DFT results

## Al$_2$NiPt in I-4m2
GGA-PBEsol results
volume: 13.1 Å³/atom